the aqueous conversion of [Cd(NO3)(OH)(H2O)4] (distorted octahedral, singlet, ligand bound by 1 O) to [Cd(NO3)(OH)(H2O)3] (octahedral, singlet, ligand bound by 2 O), balanced by liquid water; ligand, in any protonation state: nitrate | r2SCAN-D4/SMD//B3LYP-D4 with no outer waters (remark: not checked against measurements) | ΔG°(25 °C) -11.3 kJ/mol
amorphous InGaZnO4 of low density (5.53 g/cm³), In atom (bonded to 6 O; to 5 O without the defect; 3.97 Å from the defect) at an O vacancy (charge 0; the missing O was bonded to 2 In and 2 Zn; nearest metals In at 1.6 Å, In at 1.9 Å, Zn at 2.4 Å, Zn at 3.1 Å and Ga at 3.6 Å) | r2SCAN (remark: not checked against measurements; a learned potential made the glass; with the core hole its sign may differ) | initial-state ΔBE(In 1s) vs. the In mean in the defect-free film 0.83 eV | In 1s binding energy shift in the initial-state approximation, relative to the same atom without the defect 0.05 eV
MgAl2O4 spinel (space group Fd-3m), Cu on Al's site | DD-RSH-CAM (remark: this method missed its lab check on levels) | ZPL of the conduction-band-to-defect transition (initial charge state 0) 5.45 eV | lattice relaxation energy for electron capture by the 0 charge state 1.52 eV | average phonon energy ⟨ħω⟩ for electron trapping at a defect of charge 0 80 meV | lower-bound Huang-Rhys factor for capture of an electron by the defect with charge 0 18.9 | classical NMP barrier (e⁻ capture, initial charge state 0) 2.53 eV | luminescence peak if a centre of charge 0 captures an electron radiatively 3.92 eV
amorphous SiO2 with 4.1 OH per nm², reaction O-H* + Ru(acac)3 → O-Ru(acac)2* + Hacac (Ru(acac)3 = tris(acetylacetonato)ruthenium) at a full inhibitor layer of (dimethylamino)trimethylsilane (bound by SiMe3(NMe2) + H* → SiC3H9* + C2H7N; 2.8 per nm²), 1.45 nm² cell | rev-vdW-DF2//r2SCAN+rVV10 (remark: not checked against measurements; crowded by its periodic images; from a constrained structure, not a true saddle; one patch of a glass that a learned potential made; the slab has a lower form) | activation energy from the adsorbed state 4.06 eV
m-ZrO$_2$ (111) slab in vacuum (P21/c, 2 cation layers), 4 × (O → 2 F) per face per cell, cell area 49 Å² | LDA on r2SCAN+rVV10 geometries (remark: not checked against measurements) | surface formation energy (mean of both faces, relative to the crystal and free HF and H2O at 0 K) -0.9 J/m2 | energy with respect to the bulk monoclinic (P21/c) phase and isolated HF and H$_2$O molecules at 0 K -672.3 meV per cation | E$_{sub}$ per substitution of 2 F for one O on the pristine slab, using HF and producing H$_2$O (negative when energetically favoured) -1.824 eV | absolute difference in E$_{vac}$ between the top and bottom surfaces 0.00 eV
bulk Al2O3 (space group R-3c), etch reaction 1/2 Al2O3(s) + 3 HCl(g) + 2 CO(g) → AlCl3(CO)2(g) + 1.5 H2O(g) | RPBE//r2SCAN+rVV10 (remark: only r2SCAN+rVV10 has a lab check's verdict; the last uptake includes an O atom's return to its site) | ΔE$_{overall}$ per atom removed -0.04 eV
two-dimensional NbOBr$_2$ monolayer with the NbOI$_2$-type lattice, in a form with the cell's two metals shifted opposite ways, on its own relaxed lattice | PBEsol (remark: not checked against measurements) | energy relative to the polar phase 3.18 meV per 8-atom cell
EtNH2 adsorbed on hydroxylated anatase TiO2(001), with 4.7 terminal OH per nm², coverage 0.78 per nm², reacted: C2H8N (with H from the surface, unbound) | rev-vdW-DF2//r2SCAN+rVV10 (remark: not checked against measurements; the real surface's reconstruction is left out; other products may be lower) | reactive adsorption energy from the gas (negative if exothermic) -1.27 eV